Compound	Space group	Theory	Remark	Formation energy [eV atom⁻¹]
SiGe2P4	P21/m, monoclinic	DFT-LDA	-	0.23
Pd2GeSi	P21, monoclinic	r2SCAN+rVV10	-	-0.32
Cd5Se4Te	I-4m2, tetragonal	r²SCAN	doubtful: it includes the strain energy of another functional's geometry	-0.70
Ga3B3N5As	Cm	MACE-MPA-0 (machine-learned potential)	-	-0.32
Nb3Co3SnGeSi2	Pm, monoclinic	PET-OMat-S (machine-learned potential)	-	-0.31
LaYO3	P3m1, trigonal	SevenNet-l3i5 (machine-learned potential)	-	-3.44
ScCo6AsP3	P-6m2, hexagonal	GGA-PBE	doubtful	-0.64
Co2PtNi	Cmmm, orthorhombic	GGA-PBE	doubtful: it includes the strain energy of another functional's geometry	-0.02
In2B3As5	Imm2, orthorhombic	PBE+D3	-	0.14
InCuO	C2/m	GGA-PBEsol	-	-0.44
TiSiO4	Cmmm, orthorhombic	GGA-PBE	-	-2.74
Mo3Ti	Pm-3n, cubic	GGA-PBE	-	0.00